crystal	case	functional	remark	result
shorted MIM structure with nitrogen-terminated TiN(111) plates and a (100)-oriented P42/nmc HfO2 dielectric	8-cation-layer film on the polar-phase lattice, indexed pseudocubically, 4-fold axis in the plane parallel to the polar phase's long axis, rock-salt TiN coherently strained to the film, sharp interfaces, monodomain	TASK on r²SCAN+rVV10 geometries	not checked against measurements; an electrode reconstructed	magnitude of the out-of-plane electric field in the film 0.4 MV/cm
interstitial H in non-crystalline Sn-Zn oxide of metal ratio Sn:Zn = 1:1	155-atom model no. 6	HSE06 (relaxed in HSE06)	a learned potential made the glass; not checked against measurements; the RPA puts such levels lower in energy	(+1/-1) transition level below the conduction band minimum (most stable site for each charge state, hydride only for charge -1) -1.05 eV; depth of the thermodynamic transition level ε(+1/-1) below the CBM, using the most stable site for each charge -0.93 eV
decomposition of surface-bound N2O to surface-bound NO and N on Mo(110) with 2.7 coadsorbed CH2CHCH2 per nm²	1.12 nm² surface supercell	rev-vdW-DF2	this method missed its lab check on clean surfaces' barriers; an adsorbed state may be short-lived; it may split as it lands	forward barrier Ea,fwd, referenced to the adsorbed reactant 0.52 eV
pristine (10-10) face of GaN	ordered monolayer of the thiol C7H8S (R-SH → RS* + H*, R = benzyl, H* on a surface anion), molecular coverage 4.06 nm⁻², 2 per periodic cell	rev-vdW-DF2	this kind of calculation missed its lab check; such tilts were far too large	avg. tail tilt vs. surface normal 39.5 deg
uncovered (0001) face of ruthenium	band of the antisymmetric deformation of CH3 bonded to Al and Ru (2 modes per cell) at the reacting site after the step AlMe3 → AlMe2* + Me*, 1.0 nm² supercell	r²SCAN+rVV10	not checked against measurements; the product may have lower forms	IIR per cell (E ⊥ surface) 0.1 km/mol
the reactant complex of the gas-phase ligand exchange Hf(N(CH3)2)4 + AlH(CH3)2 → HfH(N(CH3)2)3 + Al(N(CH3)2)(CH3)2	singlet	ωB97X-D3(BJ)	-	ΔS(298 K, 1 bar) relative to separated reactants -225.3 J/(mol K); bond length d_Hf–C of the additional bond between the two reacting species 2.73 Å; Mayer bond order for the additional inter-reactant Hf-C bond 0.26; Hirshfeld partial charge summed over the first reactant's atoms 0.16 e
tetragonal germania	vacant O site (Va_O), total magnetic moment 1 μB for q = +1 and 0 μB for q = 0	r²SCAN + one-dimensional multiphonon theory with HSE06 coupling	one charge is never the lowest (negative U); near or past the s-wave limit, so it only shows fast capture; such values missed their lab check badly, and real capture can be far faster	direct multiphonon-emission cross section for conduction-band electron capture at 300 K, q = +1 2.1e-12 cm²
gas-phase reaction of Ta((CH3)3CN)(N(CH3)2)3 with SiH4 to form the addition product Ta((CH3)3CNH)(N(CH3)2)3(SiH3)	-	ωB97X-D3(BJ)	-	singlet TS entropy relative to isolated reactants (T = 298 K, p = 1 bar) -142.4 J/(mol K); change in zero-point energy on going from the free reactants to the singlet transition state 0.1 kJ/mol